Bis(ethylcyclopentadienyl)ruthenium adsorbed on a full inhibitor layer of butanoic acid (bound by nPrCOOH → C4H7O2* + ½ H2; 5.6 per nm²) on bare TiN(100) (1.78 nm² cell, gas at 10 Pa) was studied in transition-state theory on optB88-vdW//r2SCAN+rVV10 (remark: not checked against measurements; with estimated vibrations), where its log10 of the equilibrium fractional coverage by the intact molecule, ignoring reactions (250 °C) equals -7.5.